* In3Al2P4Bi (space group R3m, #160): r2SCAN meta-GGA (remark: without LO-TO splitting) highest phonon wavenumber at q = 0 (without LO–TO splitting) 431 1/cm
* ZnPd2Y3 (space group P4/mmm, #123): PET-OMat-S (machine-learned potential) lowest zone-center optical phonon frequency (negative if imaginary) 60.55 1/cm